| compound | system | theory | remark | lower limit of log10 of the uptake rate on W(110) over that on SiO2 (150 °C) | lower limit of log10 of the uptake rate on W(110) over that on SiO2 (250 °C) | lower limit of log10 of the uptake rate on W(110) over that on SiO2 (350 °C) | upper limit of log10 of the uptake rate on W(110) over that on SiO2 (150 °C) | upper limit of log10 of the uptake rate on W(110) over that on SiO2 (250 °C) | upper limit of log10 of the uptake rate on W(110) over that on SiO2 (350 °C) |
|---|---|---|---|---|---|---|---|---|---|
| clean W(110) surface versus an a-SiO$_2$ surface with 4.1 OH groups per nm² | initial uptake of HfCl4 after the inhibitor benzaldehyde (100 Pa; a full layer wherever it stays), 10 Pa precursor partial pressure | transition-state theory on optB88-vdW//r²SCAN+rVV10 (no better than guessing on published processes) | r2SCAN+rVV10 missed its lab check on sticking probabilities; first steps on ideal surfaces, not a film's selectivity; one patch of a glass that a learned potential made; the limits are for a further step that takes 1 s or no time; the slab has a lower form; this approach missed its lab check on selectivity; uptake on W(110) is rough | -1.7 | -4.8 | -6.8 | 0.0 | 0.0 | 0.1 |